Computed values

[RPBE] bcc Fe, Ru at a substitutional site (remark: this method missed its lab check): formation energy change ΔE_form for a -1.5% hydrostatic change in cell volume = 86 meV, formation energy change ΔE_form for a +1.5% hydrostatic change in cell volume = -81 meV, formation energy relative to the unstrained crystal at -2% biaxial strain in the (110) plane = 150 meV, formation energy relative to the unstrained crystal at +2% biaxial strain in the (110) plane = -96 meV, ΔE^f (σ ∥ [100], ε = -1%) = 18 meV, ΔE^f (σ ∥ [100], ε = +1%) = -16 meV
[HSE06] diamond cubic Si (Fd-3m), As on Si's site next to Zn on Si's site, in its lowest form at each charge: change in charged-state formation energy at E_F = VBM, q = -1, hydrostatic ΔV/V = -1.5% = 37 meV, change in charged-state formation energy at E_F = VBM, q = -1, hydrostatic ΔV/V = +1.5% = -40 meV, formation energy relative to the unstrained crystal at -2% biaxial strain in the (001) plane, most stable orientation, defect charge -1, Fermi energy at the valence band edge = -43 meV, formation energy relative to the unstrained crystal at +2% biaxial strain in the (001) plane, most stable orientation, defect charge -1, Fermi energy at the valence band edge = -244 meV, formation energy at -1% strain under [110] uniaxial stress relative to the unstrained crystal, charge state -1, energetically most favourable orientation, Fermi level at the valence band maximum = -62 meV, formation energy at +1% strain under [110] uniaxial stress relative to the unstrained crystal, charge state -1, energetically most favourable orientation, Fermi level at the valence band maximum = -57 meV